Calculated properties

## orthorhombic C2H5Cl3O (Pca21)
r²SCAN+rVV10 results
2p orbital population per C atom (occupied states): 2.6
carbon 2p band centre (filled states only, valence band top at zero): -4.87 eV
1s orbital population per H atom (occupied states): 0.7
hydrogen 1s band centre (filled states only, valence band top at zero): -5.42 eV
2p orbital population per O atom (occupied states): 4.9
oxygen 2p band centre (filled states only, valence band top at zero): -3.02 eV

## tetragonal CoGa2V (P4/mmm)
r2SCAN results
magnetization M: 0.00 μB per atom